First-principles data

compound  symmetry  system  theory  remark  result
HfTeSe₄  C2/m, no. 12  -  HSE06+D3(BJ)  -  calculated widest band gap in the vicinity of the Fermi level 1.017 eV; calculated gap between the highest occupied and lowest unoccupied levels 1.017 eV
Cd3Zn2S5  C2  -  HSE  -  minimum interatomic distance 2.352 angstrom
Pb₇Ge₅O₁₆  Pm, no. 6  -  GGA-PBEsol  -  electron effective mass 0.37 m_0
β-PbO₂  -  (001) facet, 6.8 Å thick film  r²SCAN  -  surface energy per unit area 1.3 J/m²
ZrTi3V2C6  C2/m  Pb substituting for V, 1 in 6  r²SCAN  -  DOS within ~0.4 eV of E_F 0.310 states/eV per atom
CrRh2  I41/amd  (001) surface, 5.6 Å film  GGA-PBEsol  -  magnetization M 0.7 μB/atom
AlCu₂Ca  P6₃/mmc, no. 194  (101̄0) facet, 3.6 Å thick film  r²SCAN  -  DOS within ~0.2 eV of E_F 0.484 states/eV per atom
VTaHfC₂  R3m, no. 160  (112̄0) facet, 6.2 Å thick film  r²SCAN  -  DOS within ~0.2 eV of E_F 0.532 states/eV per atom
W₅Si₃  C2/c, no. 15  zirconium replacing tungsten (15-fold site), 1 of 20 replaced  r2SCAN+SOC  doubtful: it includes the strain energy of another functional's geometry  energy of substitution -1.2 eV
GaZn₂Ca₃  P3̄m1, no. 164  -  MACE-MPA-0 (machine-learned potential)  -  ΔH_f -0.3 eV/atom
PtTa  P4/mmm, no. 123  (101) facet, 9.2 Å thick film  DFT-LDA  -  DOS within ~0.2 eV of E_F 0.777 states/eV per atom
Y₈Ge₃PS₄  R3̄m, no. 166  neutral yttrium self-interstitial, 32-atom supercell, referenced to the pure elements  DFT-LDA  doubtful: it includes the strain energy of another functional's geometry  defect formation energy 3.0 eV